Al$_{3}$RhRu$_{2}$ [#164], (10-10) surface plane, slab thickness = 7.3 Å by DFT-HSE06 → theoretical band-gap energy 0.00 eV
C$_{4}$NiSc$_{3}$ [#71], (100) surface plane, slab thickness = 3.4 Å by DFT-HSE06 → theoretical band-gap energy 0.00 eV; vs expt.: bulk C4NiSc3 (Immm): band gap = 0 eV (a metal, no gap)
Pd$_{2}$Se$_{3}$ [#60], (010) surface plane, slab thickness = 13.0 Å by DFT-PBEsol → theoretical band-gap energy 0.00 eV
Ge$_{2}$HfNbPt$_{2}$ [#31] by DFT-PBEsol → theoretical band-gap energy 0.00 eV
cobalt phosphosulfide [#14] by DFT-HSE06 → theoretical band-gap energy 1.31 eV; vs expt.: CoPS (pyrite-type derivative, tetragonal): band gap = 0.4 eV (298 K)
Ag$_{7}$Cu$_{3}$ [#123], (110) surface plane, slab thickness = 8.1 Å by DFT-PBEsol → theoretical band-gap energy 0.00 eV
CuPS [Pnma], (010) surface, 3.5 Å film by r2SCAN+rVV10 → theoretical band-gap energy 1.32 eV
iron monosilicide, (110)-oriented film, thickness ~14 Å, Os replacing the outermost Fe atoms by HISS → theoretical band-gap energy 0.00 eV